Computed values

The 102 O atoms in a-In–Ga–Zn–O with cation ratio In:Ga:Zn = 3:2:1 (sample 6, generated by quenching, no defect introduced) was studied in r2SCAN with semicore states (remark: such values missed their lab check; a learned potential made the glass), where its ¹⁷O C_Q magnitude averaged over all sites equals 3.93 MHz, its site-averaged magnitude of the ¹⁷O NMR quadrupolar coupling C_Q (56 sites with 3 metal atoms in the first coordination shell) equals 5.04 MHz and its site-averaged magnitude of the ¹⁷O NMR quadrupolar coupling C_Q (44 sites with 4 metal atoms in the first coordination shell) equals 2.60 MHz. Within r2SCAN with semicore states, the 98 O atoms in amorphous In-Ga-Zn oxide (In:Ga:Zn = 3:1:1) (defect-free, quenched sample 8) (remark: such values missed their lab check; a learned potential made the glass) is found to have a ¹⁷O C_Q magnitude averaged over all sites of 3.56 MHz, a site-averaged magnitude of the ¹⁷O NMR quadrupolar coupling C_Q (42 sites with 3 metal atoms in the first coordination shell) of 4.72 MHz and a site-averaged magnitude of the ¹⁷O NMR quadrupolar coupling C_Q (53 sites with 4 metal atoms in the first coordination shell) of 2.65 MHz. The 102 O atoms in a-In–Ga–Zn–O with cation ratio In:Ga:Zn = 1:4:1 (sample 8, generated by quenching, no defect introduced) was studied in LAK on r2SCAN geometries (remark: such values missed their lab check; a learned potential made the glass), where its ¹⁷O C_Q magnitude averaged over all sites equals 4.25 MHz, its site-averaged magnitude of the ¹⁷O NMR quadrupolar coupling C_Q (77 sites with 3 metal atoms in the first coordination shell) equals 4.77 MHz and its site-averaged magnitude of the ¹⁷O NMR quadrupolar coupling C_Q (25 sites with 4 metal atoms in the first coordination shell) equals 2.64 MHz. The 84 O atoms in amorphous GaZnO_x (Ga/Zn = 1/2) (sample 6, generated by quenching, no defect introduced) was studied in r2SCAN with semicore states (remark: such values missed their lab check; a learned potential made the glass), where its ¹⁷O C_Q magnitude averaged over all sites equals 3.64 MHz, its site-averaged magnitude of the ¹⁷O NMR quadrupolar coupling C_Q (42 sites with 3 metal atoms in the first coordination shell) equals 4.68 MHz and its site-averaged magnitude of the ¹⁷O NMR quadrupolar coupling C_Q (42 sites with 4 metal atoms in the first coordination shell) equals 2.60 MHz.